Simulation summary

## the gas-phase dissociative ionization e⁻ + InF2I → InF2⁺ + I + 2 e⁻
B2GP-PLYP-D3(BJ)//ωB97X-D3(BJ) results
remark: not checked against measurements
thermochemical reaction threshold ΔE(0 K): 11.67 eV

## gas-phase ion-pair formation e⁻ + InEt → In⁺ + C2H5⁻ + e⁻
r2SCAN-D4//ωB97X-D3(BJ) results
remark: not checked against measurements
thermochemical reaction threshold ΔE(0 K): 8.07 eV

## B4 zinc monoxide, Zn-site Er, charge state +1, free-carrier scattering neglected, defect concentration 1 × 10²⁰ cm⁻³, directionally averaged
PBEsol (partly with r2SCAN force constants) + T-matrix and Boltzmann transport results
remark: the same calculation in r2SCAN missed its lab check on dopants that give free carriers; the defect's scattering is probably a little low
phonon heat conductivity at a temperature of 200 K: 36.4 W/mK
phonon heat conductivity at a temperature of 400 K: 20.2 W/mK
phonon heat conductivity at a temperature of 600 K: 13.6 W/mK

## Al adatom on Al4Ca(112) (I4/mmm phase, Al-terminated), ideal bulk truncation, energetically most favorable termination
DFT-r2SCAN results
remark: not checked against measurements
E_f^eff at 300 °C (relative to stoichiometric bulk): 0.54 eV